Computed values

crystal  space group  system  functional  remark  result
Y4CdAs4S  R3m  +1% uniaxial strain along [0001]  PET-OMat-S (machine-learned potential)  -  energy relative to the unstrained cell 0.353 meV/atom; uniaxial stress, positive in tension 0.354 GPa
trigonal BiNb2S4Sb  P-3m1  +1% (0001) biaxial strain, out-of-plane dimension fixed  PBE  -  energy relative to the unstrained cell 2.448 meV/atom; mean in-plane stress, positive in tension 1.970 GPa
rhombohedral SSeSn  R3m  uniaxial strain ε = +1.6% along [1-100]  PBEsol  -  energy relative to the unstrained cell 1.188 meV/atom; uniaxial stress, positive in tension 0.986 GPa
monoclinic CrMoO5S  Pm  -1.5% (001) biaxial strain, out-of-plane dimension fixed  LDA  doubtful: it relaxed to a cell whose proportions differ from the given one's by over 8%  energy relative to the unstrained cell 3.544 meV/atom; mean in-plane stress, positive in tension -2.564 GPa